CaBa4F10 (space group I4/m)
functional: DFT-LDA
electron band mass: 0.49 m_0

Ga6P2AsSb3 (space group P3m1), Se substituting for Sb (site 2 of 3), 1 in 9
functional: DFT (PBEsol)
theoretical highest occupied to lowest unoccupied eigenvalue gap: 0.000 eV

SnNiCuAg (space group P2_1/m), (010)-oriented surface, 6.5 Å thin film
functional: vdW-DF2
remark: doubtful: it includes the strain energy of another functional's geometry
surface energy: 0.4 J/m^2

CuTiSb (space group I4/mmm)
functional: PET-OMAD-S (machine-learned potential)
average volume per atom: 17 Å³ per atom